DFT results

NiIBr, 2D sheet | DFT (PBEsol) | largest local spin magnetic moment μ_spin: 1.298 Bohr magnetons
hexagonal VSi2 (0001) surface, 4.2 Å thick | DFT (PBEsol) | surface formation energy: 2.32 J m-2
Zn2SSe (11-20) surface (P3m1), 5.9 Å thick | PBE+D3(BJ) | E_vac − E_CBM: 3.35 eV
rutile HfO2 (001) surface, 8.0 Å thick | DFT (PBE) (remark: doubtful: it includes the strain energy of another functional's geometry) | surface formation energy: 2.00 J m-2